* SF6 adsorbed on bare Si0.5Ge0.5(100), with buckled dimers (p(2×2)), coverage 0.82 per nm², reacted: split into SF3 (on Ge), F (on Ge) and 2 × F (on Si), 3 S-F bonds opened: ωB97M-V//r2SCAN+rVV10 (remark: the same calculation in r2SCAN+rVV10 missed its lab check; one random arrangement of the alloy; other products may be lower) reactive adsorption energy from the gas (negative if exothermic) -7.86 eV
* zircon-type hafnium(IV) silicate, substitutional copper impurity at the hafnium site, charge 0, spin 3/2, about Cs symmetry, nucleus: O with 1 Si at 1.64 Å, 1 Cu at 2.02 Å and 1 Hf at 2.27 Å, 2.02 Å from the atom with the most spin: HSE06 hybrid DFT (remark: a lower, rearranged state exists; the ground state is unsure) principal ¹⁷O hyperfine value (smallest in size) -18.0 MHz, principal ¹⁷O hyperfine value (middle in size) -21.7 MHz, principal ¹⁷O hyperfine value (largest in size) -35.7 MHz, core-polarization part of the isotropic ¹⁷O hyperfine coupling 5.39 MHz
* (0001) face of beta-Si$_{3}$N$_{4}$ carrying 6.0 NH$_{2}$ sites and 6.0 NH sites per nm², band of the umbrella of CH3 bonded to C (mixed with the wag of CH2 bonded to C and N; 2 modes per cell) at the reacting site before the step N-Hf(NH2)(NEtMe)2* + NH3 → N-Hf(NH2)2(NEtMe)* + HNEtMe (earlier: Hf(NEtMe)4 binds at N-H and loses NEtMe as HNEtMe, then NH3 replaces the grafted group's NEtMe with NH2, releasing HNEtMe), 1.5 nm² cell: r2SCAN+rVV10 (remark: not checked against measurements) infrared intensity (per cell, field normal to the surface) 0.4 km/mol
* Ir(111), with a quarter layer of O in fcc hollows (2×2), surface Ir atom (bonded to H and 9 Ir; 1.2 Å below the adsorbate-free surface's top heavy atom) beside intact adsorbed AlH3(NMe3), coverage 0.98 per nm²: r2SCAN+rVV10 (remark: at best metastable, as a reacted form is lower) bond length Ir-H 2.02 Å, shortest bond length Ir-Ir 2.70 Å, longest bond length Ir-Ir 2.72 Å
* SrF$_{2}$(111), reaction Sr* + 2 F* + 2 CF3COOH(g) → Sr vacancy + Sr(CF3COO)2(g) + 2 HF(g) at a top Sr atom (originally bonded to 7 F), 1.29 nm² cell: rev-vdW-DF2//r2SCAN+rVV10 (remark: r2SCAN+rVV10 missed its lab check on which materials etch) overall reaction energy per atom removed 5.26 eV
* Si$_{3}$H$_{8}$_ads + Br_ads → SiH$_{3}$SiH$_{2}$SiH$_{2}$_ads + HBr_ads on mixed Mo/Si-terminated tetragonal MoSi$_{2}$(110): r2SCAN+rVV10//rev-vdW-DF2 (remark: not checked against measurements; an adsorbate has partly split; a bond is so stretched that an adsorbate may be little more than its pieces) reaction energy (each species adsorbed separately) 1.09 eV
* Al(C$_{2}$H$_{5}$)$_{3}$F* dissociation into Al(C$_{2}$H$_{5}$)$_{2}$F* and C$_{2}$H$_{5}$* on the Al/Ru-terminated RuAl(110) surface: optB88-vdW//rev-vdW-DF2 (remark: the same calculation in rev-vdW-DF2 missed its lab check; a bond is so stretched that an adsorbate may be little more than its pieces) activation barrier from the adsorbed reactant 0.04 eV
* amorphous 1:3:2 indium-gallium-zinc oxide, Ga atom (bonded to 5 O; 3.84 Å from the defect) at interstitial H (charge +1; as a hydroxyl; nearest metals Zn at 2.3 Å, Ga at 2.3 Å, Zn at 2.8 Å, Ga at 2.9 Å and Ga at 3.0 Å): r2SCAN meta-GGA (remark: not checked against measurements; a learned potential made the glass; includes a lasting rearrangement of the glass; without the cell's charged background, about 0.2 eV higher per unit of positive charge; with the core hole its sign may differ) initial-state Ga 1s binding-energy shift (relative to its element's mean in the defect-free film) -0.24 eV, initial-state Ga 1s binding-energy shift (relative to the same atom without the defect) -0.02 eV
* (101)-oriented alpha-cristobalite SiO$_{2}$ with a silanol number of 4.9 OH/nm2 (all single silanols), reaction Si-O-H* + InMe3 → Si-O-InMe2* + CH4 (next cycle's ligand exchange; following O-H* + SiCl4 → O-SiCl3* + HCl and then O-SiCl3* + H2O → O-SiCl2(OH)* + HCl and then O-SiCl2(OH)* + H2O → O-SiCl(OH)2* + HCl and then O-SiCl(OH)2* + H2O → O-Si(OH)3* + HCl; the grafted Si is bonded to one O of the surface), 1.63 nm² cell: r2SCAN+rVV10 length of the new In-O bond in the product 2.09 Å
* anatase titanium(IV) oxide (space group I4$_{1}$/amd, no. 141), substitutional manganese impurity at the titanium site, charge -2, spin 5/2, about D2d symmetry, nucleus: Mn with 6 O at 2.05 to 2.19 Å, part of the defect and with the most spin: DD-PBE0 on HSE06 geometries (remark: transition-metal guests' couplings missed their lab check; the orbital term is left out, and may be large) isotropic ⁵⁵Mn hyperfine coupling a -151 MHz, axial ⁵⁵Mn hyperfine coupling b (A∥ = a + 2b) 0.89 MHz
* 2 added H at a regular Ge-Ge bond near the nitridated GeO$_{2}$/Ge(001) interface, 1.1 Å into the Ge from interface 2: TASK (remark: one site in one model; shallow levels aren't counted) stable charge across the gap of Ge 0.00 e
* gaseous MgCl(NiPr2), name: chloro(diisopropylamido)magnesium: binary-encounter-Bethe (BEB) theory on G0W0 levels//ωB97X-D3(BJ) (remark: this method missed its lab check) peak total electron-impact ionization cross section 26.3 Å²
* hexagonal MoP (molybdenum monophosphide) (space group P$\bar{6}$m2, no. 187), chromium hopping between interstitial positions: optB86b-vdW on r2SCAN geometries (remark: not checked against measurements) migration barrier (along [001]) 1.02 eV, migration barrier (in all three dimensions) 1.74 eV, solution energy at the highest saddle (against bulk Cr) 5.68 eV
* H-passivated Ge(111) slab, one H per top Ge atom, with 9.6 H per square nanometre adsorbed on it, 1.25 nm² cell: r2SCAN+rVV10 (remark: a rebuilt layer, which a real surface needn't reach; this method missed its lab check on level shifts) highest occupied level of the slab's upper half (relative to vacuum) -4.85 eV, lowest unoccupied level of the slab's upper half (relative to vacuum) -3.66 eV
* monoclinic hafnium(IV) oxide (space group P2$_{1}$/c, no. 14), substitutional osmium impurity at the hafnium site, charge 0, spin 1, about C1 symmetry, nucleus: Hf with 7 O at 2.04 to 2.22 Å, 3.17 Å from the atom with the most spin: PBEsol on HSE06 geometries (remark: hardly checked against measurements for such a metal; the isotropic part lacks core polarization) isotropic ¹⁷⁷Hf hyperfine coupling a 13.4 MHz, axial ¹⁷⁷Hf hyperfine coupling b (A∥ = a + 2b) 0.56 MHz
* amorphous In-Zn oxide (In:Zn = 2:1), Zn atom (bonded to 5 O; 3.46 Å from the defect) at interstitial H (charge -1; as H on metal; nearest metals In at 1.8 Å, Zn at 2.2 Å, Zn at 2.5 Å, In at 2.7 Å and In at 3.0 Å): LAK on r2SCAN geometries (remark: such values missed their lab check; a learned potential made the glass; usually not the lowest form at this charge; includes a lasting rearrangement of the glass) quadrupole coupling C_Q of ⁶⁷Zn 13.7 MHz
* amorphous In-Ga-O with In:Ga = 2:1, Ga atom (bonded to 4 O; to 5 O without the defect; 3.93 Å from the defect) at an O vacancy (charge +2; the missing O was bonded to 2 In and 1 Ga; nearest metals Ga at 1.9 Å, In at 2.5 Å, In at 2.8 Å, In at 3.2 Å and In at 3.6 Å): HSE06 on r2SCAN geometries (remark: such values missed their lab check; a learned potential made the glass; includes a lasting rearrangement of the glass) quadrupole coupling C_Q of ⁷¹Ga -14.5 MHz
* gas-phase protolysis Ru(C2H5)Cp(CO)2 + CH3SH → Ru(CH3S)Cp(CO)2 + C2H6: PW6B95-D3(BJ)//ωB97X-D3(BJ) (remark: the same calculation in ωB97M-V missed its lab check on transition metals' reaction enthalpies) reaction enthalpy at 298 K -85.6 kJ/mol
* SiHCl$_{3}$ on the Si-terminated tetragonal WSi$_{2}$(112) surface at an initial Cl coverage of 8.0 atoms/nm², 1.24 nm² cell: rev-vdW-DF2 (remark: this method missed its lab check on clean surfaces; the surface itself rearranges; the layer rearranges into a lower form than its reference; may include a further rebuilding of the surface) adsorption energy (negative if bound) -0.40 eV, change in adsorption energy from the clean surface (positive if weaker) 0.00 eV
* amorphous In-Ga-O with In:Ga = 1:2, O atom (bonded to 3 In and 1 Ga; 3.47 Å from the defect) at interstitial H (charge +1; as a hydroxyl; nearest metals Ga at 2.3 Å, In at 2.7 Å, Ga at 3.1 Å, In at 3.3 Å and Ga at 3.3 Å): HSE06 on r2SCAN geometries (remark: such values missed their lab check; a learned potential made the glass) quadrupole coupling C_Q of ¹⁷O 3.32 MHz
* NbSi2 (space group P6222), Pd migration by the vacancy mechanism, on Si's site, paired with a vacancy of Si: RPBE on r2SCAN geometries (remark: not checked against measurements; activation energies built on it missed their lab check) migration barrier (along [001]) 0.90 eV, upper bound on the migration barrier (in all three dimensions) 1.20 eV, top of the highest hop in which the guest moves (above the lowest guest-vacancy pair) 0.90 eV
* amorphous Ga-Zn oxide (Ga:Zn = 2:1), Zn atom (bonded to 5 O at 1.92 to 2.33 Å), defect-free, quenched sample 7: r2SCAN with semicore states (remark: such values missed their lab check; a learned potential made the glass) quadrupole coupling C_Q of ⁶⁷Zn 27.7 MHz
* clean β-Ga$_{2}$O$_{3}$(010) slab, Cl atom (bonded to 2 Ga of the surface) of reacted SiMe3Cl (split into C3H9Si (on O) and Cl (on Ga)), coverage 0.73 per nm²: PBEsol ΔSCF on r2SCAN+rVV10 geometries (remark: not checked against measurements; the surface is metastable, as it has a lower form; other products may be lower) core-level Cl 2p3/2 binding-energy shift (relative to Cl bonded to Si in gaseous SiMe3Cl) 0.03 eV
* GaN (gallium mononitride), beryllium–zinc defect pair (Be$_{Ga}$–Zn$_{Ga}$), in its lowest form at each charge: HSE06 hybrid DFT (remark: the pair may not be bound; not checked against measurements) transition level above the valence band top at a hydrostatic volume change of -1.5% (-1/-2) 1.090 eV, transition level above the valence band top at a hydrostatic volume change of +1.5% (-1/-2) 1.091 eV, transition level above the valence band top at -2% biaxial strain in the (001) plane (-1/-2) 1.073 eV, transition level above the valence band top at +2% biaxial strain in the (001) plane (-1/-2) 1.001 eV, transition level above the valence band top at -1% strain under uniaxial stress along [100] in the most favourable orientation (-1/-2) 1.056 eV, transition level above the valence band top at +1% strain under uniaxial stress along [100] in the most favourable orientation (-1/-2) 1.072 eV
* second intermediate in the aqueous cleavage of the Si-O bond of Si(OH)F2-OH by H3PO4 with H3O⁺, 3 further explicit waters, etchant at 1 mol/L, its parts already together, associative path; at this point: adduct: ωB97M-V/SMD//B3LYP-D4 Si-O Wiberg bond order (bond to the leaving group) 0.42, intrinsic atomic orbital charge on the central Si 2.00 e, intrinsic atomic orbital charge on the leaving O -0.70 e
* 4H polytype SiC(11$\bar{2}$0), adsorbed F coverage 29.8 nm⁻² on the initially clean surface, reaction 1/2 F2(g) → F(surface), 1.07 nm² cell: rev-vdW-DF2//r2SCAN+rVV10 (remark: r2SCAN+rVV10 missed its lab check on metals; a rebuilt layer, which a real surface needn't reach) mean reaction energy (from zero up to this coverage) -3.80 eV, mean reaction energy (from 22.4 per nm² up to this coverage) -3.24 eV
* diamond cubic Si (space group Fd-3m), Zn on Si's site next to interstitial Ni, charge 0, spin 1, about C3v symmetry, nucleus: Zn with 4 Si at 2.26 to 2.52 Å and 1 Ni at 2.30 Å, part of the defect, 2.3 Å from the atom with the most spin: r2SCAN on HSE06 geometries (remark: the ground state is unsure; the isotropic part lacks core polarization) isotropic ⁶⁷Zn hyperfine coupling a -4.16 MHz, axial ⁶⁷Zn hyperfine coupling b (A∥ = a + 2b) -3.61 MHz
* monoclinic (P21/c) HfO2 with Y on 3.12% of the cation sites and V on 3.12% of the cation sites, stress-free, one quasi-random Hf30YVO64 cell: r2SCAN+rVV10 mean static permittivity (at fixed strain) 19.0, lowest principal static permittivity (at fixed strain) 14.9, middle principal static permittivity (at fixed strain) 20.3, highest principal static permittivity (at fixed strain) 22.0
* amorphous 1:4:1 indium-gallium-zinc oxide, O atom (bonded to 2 In and 1 Ga; 3.13 Å from the defect) at an O vacancy holding two H (charge 0; as two H on metals; the missing O was bonded to 3 Ga; nearest metals Ga at 2.1 Å, Ga at 2.3 Å, Ga at 2.9 Å, Zn at 3.0 Å and Ga at 3.2 Å): r2SCAN meta-GGA (remark: such values missed their lab check; a learned potential made the glass; includes a lasting rearrangement of the glass) quadrupole coupling C_Q of ¹⁷O 5.50 MHz, field-gradient asymmetry η 0.13
* alpha-aluminum(III) oxide (space group R$\bar{3}$c, no. 167), gallium–lanthanum defect pair (Ga$_{Al}$–La$_{Al}$), charge +2, spin 1, about C1 symmetry, nucleus: La with 10 O at 2.14 to 3.01 Å, part of the defect, 4.19 Å from the atom with the most spin: PBEsol on HSE06 geometries (remark: the isotropic part lacks core polarization) isotropic ¹³⁹La hyperfine coupling a 9.77 MHz, axial ¹³⁹La hyperfine coupling b (A∥ = a + 2b) 21.8 MHz
* arsenic vacancy near the interface between Al$_{2}$O$_{3}$ and Ga-terminated GaAs(001), 7.6 Å into the GaAs from interface 1, the upper cation-terminated (001) face of GaAs against Al2O3, at a site bonded to 4 Ga: HSE06 hybrid DFT (remark: one site in one model; one charge is only metastable; this method missed its lab check) mass-weighted displacement ΔQ between the charge states (+3/+1) 14.1 amu^½ Å
* monoclinic zirconium(IV) oxide (space group P2$_{1}$/c, no. 14), nitrogen–silicon defect pair (N$_{O}$–Si$_{Zr}$), charge +2, spin 1/2, on the O site with 3 Zr at a mean 2.09 Å, about C1 symmetry, nucleus: Zr with 7 O at 2.04 to 2.33 Å, 4.4 Å from the atom with the most spin: HSE06 hybrid DFT (remark: the isotropic part lacks core polarization) axial ⁹¹Zr hyperfine coupling b (A∥ = a + 2b) -0.69 MHz